Simulation summary

crystal & space group & system & functional & remark & result \\
\hline
reaction of adsorbed SiBr with adsorbed H to form adsorbed HBr and adsorbed Si on molybdenum (321) & - & - & r²SCAN+rVV10//rev-vdW-DF2 & the same calculation in rev-vdW-DF2 missed its lab check; probably too high; only an estimate, as no saddle converged & activation barrier from the separately adsorbed reactants 2.23 eV \\
In-Ga-Zn oxide (amorphous, 4:1:1 metal atomic ratio) & - & O atom (bonded to 3 In and 1 Zn at 2.06 to 2.31 Å), defect-free, quenched sample 1 & HSE06 on r²SCAN geometries & such values missed their lab check; a learned potential made the glass & quadrupole coupling C_Q of ¹⁷O 3.11 MHz \\
neutral complex [Zr(C$_2$F$_3$O$_2$)(OH)$_3$(H$_2$O)$_2$] in water & - & distorted octahedral, singlet, ligand bound by 1 carboxyl O; ligand, in any protonation state: trifluoroacetate & ωB97M-V/SMD//B3LYP-D4 with no outer waters & - & HOMO energy -10.897 eV; LUMO energy (may be a diffuse state) 0.579 eV; continuum solvation energy -163.5 kJ/mol; dipole moment 10.90 D \\
monoclinic HfO2 & P21/c & N on O's site, charge +2, spin 1/2, on the O site with 3 Hf at a mean 2.08 Å, about C1 symmetry, nucleus: O with 1 N at 1.39 Å and 3 Hf at 2.26 to 2.28 Å, 1.39 Å from the atom with the most spin & r²SCAN on HSE06 geometries & in a test radical the isotropic part was over 25% off the all-electron value & isotropic ¹⁷O hyperfine coupling a -23.5 MHz; axial ¹⁷O hyperfine coupling b (A∥ = a + 2b) -20.8 MHz \\
3C-SiC & F$\bar{4}$3m & Fe incorporated on the Si sublattice, in its lowest form at each charge & DFT-r2SCAN & not checked against measurements & transition level above valence band (0/-1) 0.93 eV; pressure coefficient of the transition level's height above the valence band (0/-1) 10 meV/GPa; pressure coefficient of the transition level's depth below the conduction band (0/-1) -13 meV/GPa \\
a-Y$_2$O$_3$-coated a-SiO$_2$ & - & O atom (bonded to 2 Si at 1.64 Å and 1 Y at 2.52 Å; 1.3 Å into the amorphous SiO2 from the interface) in a stack & r²SCAN ΔSCF on HSE06 geometries & atoms' shifts narrowly missed their lab check; one small model of the interface; includes this model's interface dipole & core-level O 1s binding-energy shift (relative to the mean line inside the amorphous Y2O3) 3.69 eV \\
Ir & Fm$\bar{3}$m & Si on a lattice site & r²SCAN + defect scattering theory & - & residual resistivity in the dilute limit 3.99 μΩ cm per at.% \\
low-cristobalite SiO$_2$ (101) facet terminated by single silanols at 4.9/nm² & - & surface O atom (bonded to Si, and to Si of the adsorbate; 0.1 Å above the adsorbate-free surface's top heavy atom) beside the adsorbed product of the step O-SiH2I* + H2O → O-SiH2(OH)* + HI (earlier: SiH2I2 binds at O-H and loses I as HI), coverage 0.61 per nm² & PBEsol ΔSCF on r²SCAN+rVV10 geometries & its lab check passed, but had no case like this; the product may have lower forms & core-level O 1s binding energy (from the vacuum level of the adsorbate-free surface, calibrated to one measured line) 537.97 eV; core-level O 1s binding-energy shift (relative to the substrate's own line) 0.03 eV \\
free-standing (111) slab of monoclinic (P21/c) ZrO$_2$ with 3 cation layers & - & with 4 H2O taken up on each face per 49 Å² cell & r²SCAN+rVV10 & not checked against measurements & mean bond length of OH bound to 2 cations (at the surface) 2.17 Å; mean Bader charge of OH bound to 2 cations (at the surface) -0.70 e; mean bond length of H2O bound to 1 cation (at the surface) 2.40 Å; mean Bader charge of H2O bound to 1 cation (at the surface) 0.01 e \\
neutral N atom interacting with a neutral Ta atom in vacuum & - & lowest electronic state found, head-on collision, by centre-of-mass energy & scalar-relativistic MP2 & not checked against measurements; less sure, as one determinant describes the pair poorly & distance of closest approach (at 300 eV) 0.657 Å \\
rock salt TiC & - & Re incorporated on the Ti sublattice & DFT-PBEsol & not checked against measurements & relaxation volume -1.2 Å³; slope of the formation energy with tensile biaxial strain in the (001) plane 32 meV/%; slope of the formation energy with tensile strain under uniaxial stress along [100] 13 meV/% \\
TiN & Fm$\bar{3}$m & free-standing (110) nanofilm (thickness 1.2 nm), 8 atomic layers & PBEsol on rescaled r²SCAN geometries & this method missed its lab check on elements' work functions & work function 3.19 eV \\
the gas-phase reaction Al(N(CH3)2)Cl2 → AlCl2 + N(CH3)2 & - & - & a collision-limit estimate on CCSD(T)//PBE0-D3(BJ) with Lindemann falloff & not checked against measurements & log10 of an upper bound on the rate constant in s⁻¹ (300 °C, in 100 Pa of N2) -16.3 \\
amorphous Si$_3$N$_4$ with 4.3 NH$_2$ and 4.3 NH per 100 Å² of surface & - & reaction N-H* + Hf(MeCp)2Me(OMe) → N-Hf(MeCp)2(OMe)* + CH4 (Hf(MeCp)2Me(OMe) = methoxo(methyl)bis(methylcyclopentadienyl)hafnium) at a full inhibitor layer of acetic acid (bound by AcOH + NH2* → C2H3O2* + NH3; 4.3 per nm²), 1.16 nm² cell, gas at 10 Pa & transition-state theory on rev-vdW-DF2//r²SCAN+rVV10 & not checked against measurements; a spectator ligand has slipped on or left its metal; its edge-sharing tetrahedra may be unusually reactive; one patch of a glass that a learned potential made; the slab has a lower form; with estimated vibrations & log10 of the net rate per site in s⁻¹, ignoring competing reactions (150 °C) -28.1; log10 of the net rate per site in s⁻¹, ignoring competing reactions (250 °C) -23.6; log10 of the net rate per site in s⁻¹, ignoring competing reactions (350 °C) -20.6 \\
Ti-doped polar orthorhombic HfO$_2$ (Pca2₁) with Ti on 6.25% of cation sites & - & (001) film at -1% biaxial strain, one quasi-random Hf30Ti2O64 cell, uniform polarization reversal with the polar and spacer layers swapping roles & r²SCAN+rVV10 & - & volume per cation site (at the transition state) 32.43 Å³; computed band gap (at the transition state) 3.56 eV \\
amorphous InGaZnO4 & - & Zn atom (bonded to 4 O; 3.59 Å from the defect) at interstitial H (charge -1; as H on metal; nearest metals Ga at 1.6 Å, Zn at 1.7 Å, In at 2.9 Å, Zn at 3.0 Å and Zn at 3.5 Å) & DFT-r2SCAN & such values missed their lab check; a learned potential made the glass; usually not the lowest form at this charge; includes a lasting rearrangement of the glass & quadrupole coupling C_Q of ⁶⁷Zn 27.4 MHz; field-gradient asymmetry η 0.26 \\